DFT results

Task: estimate the PBEsol on HSE06 geometries result for the N–S complex (N_O–S_O) in monoclinic HfO2 (charge 0, spin 1/2, on the O site with 4 Hf at a mean 2.20 Å and the O site with 3 Hf at a mean 2.08 Å, about C1 symmetry, nucleus: Hf with 6 O at 2.04 to 2.27 Å and 1 S at 2.43 Å, 4.15 Å from the atom with the most spin) (remark: this charge is never the stable one; the isotropic part lacks core polarization).
Answer: isotropic hyperfine coupling constant of ¹⁷⁷Hf 18.5 MHz and dipolar ¹⁷⁷Hf hyperfine coupling constant T (A∥ = a_iso + 2T) 2.07 MHz